Calculations on Ru on Mg's site in MgAl2O4 spinel in Fd-3m (in the growth that favours it most, with chemical potentials relative to the elements of 0 eV for Ru and -4.45 eV for Mg) with r²SCAN with HSE06 band edges (remark: an unsure finite-size correction; not checked against measurements) yield an E_form at the VBM (q = +4) of -3.75 eV, an E_form at the VBM (q = +3) of -3.66 eV and an E_form at the VBM (q = -4) of 30.98 eV.
With r²SCAN with HSE06 band edges, we obtain for In-site W in ordered In0.5Al0.5P in P-4m2, #115 (under the most favourable growth conditions for the dopant, Δμ_W = -0.09 eV and Δμ_In = 0 eV relative to the elemental phases) (remark: an unsure finite-size correction; not checked against measurements) an E_form at the VBM (q = -3) of 10.46 eV.
With r²SCAN with HSE06 band edges, we obtain for Zn-site Pb in ordered Mg0.125Zn0.875Se in F-43m, #216 (ordered alloy, 4b site with 4 Se nearest neighbors at an average distance of 2.47 Å, under the growth conditions most favorable for the defect, Δμ_Pb = 0 eV and Δμ_Zn = -0.36 eV relative to the elemental phases) (remark: not checked against measurements) an E_form at the VBM (q = +2) of -0.04 eV, an E_form at the VBM (q = +1) of 0.31 eV, an E_form at the VBM (q = 0) of 1.29 eV and an E_form (E_F at midgap) of 1.29 eV.
With HSE06, we obtain for Hf-site Pt in ordered Hf0.5Zr0.5O2 in P2_1, #4 (ordered compound, μ_i set to the pure elements) (remark: a hybrid suits this metal reservoir poorly; not checked against measurements) an E_form at the VBM (q = -2) of 16.50 eV and an E_form at the VBM (q = -4) of 24.72 eV.